Computed values

* amorphous Si3N4 film surface with NH2 and NH site densities of 4.3 and 4.3 nm⁻², respectively, reaction N-H* + WCl5 → N-WCl4* + HCl at a full inhibitor layer of acetic acid (bound by AcOH + NH2* → C2H3O2* + NH3; 4.3 per nm²), less one molecule per cell,, 1.16 nm² cell, gas at 10 Pa: transition-state theory on optB88-vdW//r²SCAN+rVV10 (remark: not checked against measurements; an unconfirmed saddle; its edge-sharing tetrahedra may be unusually reactive; one patch of a glass that a learned potential made; the slab has a lower form; with estimated vibrations) log10 of the site-normalized net reaction rate in s⁻¹ at 250 °C, with competing channels neglected -2.1, log10 of the site-normalized net reaction rate in s⁻¹ at 400 °C, with competing channels neglected -1.9, log10 of the site-normalized net reaction rate in s⁻¹ at 550 °C, with competing channels neglected -1.7
* a-Al2O3 with an OH site density of 7.2 sites/nm², reaction O-[C3H9Si]* + Mo(NMe2)4 → O-Mo(NMe2)3* + [C3H9Si]NMe2 (Mo(NMe2)4 = tetrakis(dimethylamido)molybdenum) at a full inhibitor layer of (dimethylamino)trimethylsilane (bound by SiMe3(NMe2) + H* → SiC3H9* + C2H7N; 2.7 per nm²), less one molecule per cell,, 1.11 nm² cell, gas at 10 Pa: transition-state theory on HSE06-D3(BJ)//r²SCAN+rVV10 (remark: not checked against measurements; an unconfirmed saddle; one patch of a glass that a learned potential made; the separated products may be too high; the slab has a lower form; with estimated vibrations) log10 of the site-normalized net reaction rate in s⁻¹ at 150 °C, with competing channels neglected -22.5, log10 of the site-normalized net reaction rate in s⁻¹ at 250 °C, with competing channels neglected -19.0, log10 of the site-normalized net reaction rate in s⁻¹ at 350 °C, with competing channels neglected -16.7
* clean (0001) surface of ruthenium, reaction [C11H19O2]* + Ru(tmm)(CO)3 → [C11H19O2]Ru(tmm)(CO)2* + CO (Ru(tmm)(CO)3 = tricarbonyl(trimethylenemethane)ruthenium) at a full inhibitor layer of 2,2,6,6-tetramethyl-3,5-heptanedione (enol) (bound by Hthd → C11H19O2* + ½ H2; 1.9 per nm²), 1.57 nm² cell, gas at 10 Pa: transition-state theory on optB88-vdW//r²SCAN+rVV10 (remark: not checked against measurements; an unconfirmed saddle; with estimated vibrations) log10 of the site-normalized net reaction rate in s⁻¹ at 150 °C, with competing channels neglected -15.6, log10 of the site-normalized net reaction rate in s⁻¹ at 250 °C, with competing channels neglected -12.9, log10 of the site-normalized net reaction rate in s⁻¹ at 350 °C, with competing channels neglected -11.0
* a-SiO2 with an OH site density of 4.1 sites/nm², reaction O-H* + Ru(tmm)(CO)3 → O-Ru(CO)3(tmm·H)* (Ru(tmm)(CO)3 = tricarbonyl(trimethylenemethane)ruthenium) at a full inhibitor layer of (3-aminopropyl)triethoxysilane (bound by APTES + H* → SiC7H18NO2* + C2H6O; 1.4 per nm²), less one molecule per cell,, 1.45 nm² cell, gas at 10 Pa: transition-state theory on ωB97M-V//r²SCAN+rVV10 (remark: not checked against measurements; from a constrained structure, not a true saddle; one patch of a glass that a learned potential made; the product can fall back, so it assumes a further step that takes 1 s; the slab has a lower form; with estimated vibrations) log10 of the site-normalized net reaction rate in s⁻¹ at 150 °C, with competing channels neglected -10.6, log10 of the site-normalized net reaction rate in s⁻¹ at 250 °C, with competing channels neglected -8.9, log10 of the site-normalized net reaction rate in s⁻¹ at 350 °C, with competing channels neglected -7.9
* bare (100)-oriented Si surface reconstructed into a p(2×2) pattern of tilted dimers, reaction PH2(tBu) → PH(tBu)* + H* (PH2(tBu) = (tert-butyl)phosphine), 1.18 nm² cell, gas at 10 Pa: transition-state theory on HSE06-D3(BJ)//r²SCAN+rVV10 (remark: r2SCAN+rVV10 missed its lab check on sticking probabilities; a by-product's leaving isn't counted; a lower path may exist; the product can fall back, so it assumes a further step that takes 1 s) log10 of the site-normalized net reaction rate in s⁻¹ at 150 °C, with competing channels neglected 4.4, log10 of the site-normalized net reaction rate in s⁻¹ at 250 °C, with competing channels neglected 4.0, log10 of the site-normalized net reaction rate in s⁻¹ at 350 °C, with competing channels neglected 3.4, log10 of the site-normalized net reaction rate in s⁻¹ at 450 °C, with competing channels neglected 2.7
* bare TiN(100) surface, reaction Ru(tmm)(CO)3 → Ru(tmm)(CO)2* + CO* (Ru(tmm)(CO)3 = tricarbonyl(trimethylenemethane)ruthenium) at a full inhibitor layer of bis(dimethylamino)dimethylsilane (bound by SiMe2(NMe2)2 → SiC4H12N* + C2H6N*; 1.1 per nm²), 1.78 nm² cell, gas at 10 Pa: transition-state theory on rev-vdW-DF2//r²SCAN+rVV10 (remark: not checked against measurements; its electronic state is in doubt; no saddle was found; the product can fall back, so it assumes a further step that takes 1 s; the products lie above the transition state; with estimated vibrations) log10 of the site-normalized net reaction rate in s⁻¹ at 150 °C, with competing channels neglected -19.1, log10 of the site-normalized net reaction rate in s⁻¹ at 250 °C, with competing channels neglected -18.1, log10 of the site-normalized net reaction rate in s⁻¹ at 350 °C, with competing channels neglected -17.3
* clean (110) surface of tungsten, reaction HfCl4 → HfCl3* + Cl* at a full inhibitor layer of HCOOH (bound by HCOOH → CHO2* + ½ H2; 7.4 per nm²), less one molecule per cell,, 1.48 nm² cell, gas at 10 Pa: transition-state theory on r²SCAN+rVV10 (remark: not checked against measurements; the product can fall back, so it assumes a further step that takes 1 s; with estimated vibrations) log10 of the site-normalized net reaction rate in s⁻¹ at 150 °C, with competing channels neglected -12.1, log10 of the site-normalized net reaction rate in s⁻¹ at 250 °C, with competing channels neglected -9.7, log10 of the site-normalized net reaction rate in s⁻¹ at 350 °C, with competing channels neglected -8.1
* disordered RuO2 on Ru(0001) with an OH density of 3.8 nm⁻² (ruthenium native-oxide model), reaction O-H* + MoF6 → O-MoF5* + HF, 1.57 nm² cell, gas at 10 Pa: transition-state theory on rev-vdW-DF2//r²SCAN+rVV10 (remark: this method missed its lab check on sticking probabilities; a higher saddle may lie on the way; a structure isn't fully relaxed; its electronic state is in doubt; one patch of a glass that a learned potential made; the reference surface relaxed to a lower form) log10 of the site-normalized net reaction rate in s⁻¹ at 150 °C, with competing channels neglected 4.2, log10 of the site-normalized net reaction rate in s⁻¹ at 250 °C, with competing channels neglected 4.2, log10 of the site-normalized net reaction rate in s⁻¹ at 350 °C, with competing channels neglected 4.2, log10 of the site-normalized net reaction rate in s⁻¹ at 450 °C, with competing channels neglected 4.1